First-principles data

Calculations on the gas-phase dissociation SeMe(tBu) → Se(tBu) + CH3 with r²SCAN-D4//ωB97X-D3(BJ) (remark: not checked against measurements) yield a bond dissociation energy (BDE) at 0 K of 2.47 eV.
Calculations on a single Sb atom adsorbed on Cu(110) with r²SCAN+rVV10 yield an adatom–Cu bond length (shortest) at the lowest-barrier diffusion transition state of 2.44 Å, an elevation above the unadsorbed surface's outermost atom at the activated state of the easiest hop of 1.38 Å, a Bader partial charge at the lowest-barrier hop's transition state of -0.02 e and an adatom local spin magnetic moment, magnitude, by Hirshfeld analysis at the saddle of the minimum-barrier hop of 0.00 Bohr magnetons.
With r²SCAN ΔSCF on r²SCAN+rVV10 geometries, we obtain for a C atom (bonded to H, 2 C and Ru, and to W of the surface; one of 2 alike) of intact adsorbed RuCp2 on bare W(110) (coverage 0.88 per nm²) (remark: its lab check passed, but had no case like this; partly dissociated, with a bond stretched by over 18%) a C 1s binding energy (referenced to the Fermi level, calibrated to one measured line) of 284.26 eV.
Calculations on conversion of the ring species cyclo[C(CHCH3)CH(O)CHCHCH]* to cyclo[C(CHCH2)CH(O)CHCHCH]* with release of H* onto Rh(100) with rev-vdW-DF2 (remark: this method missed its lab check) yield an Ea from the adsorbed reactant of 0.37 eV.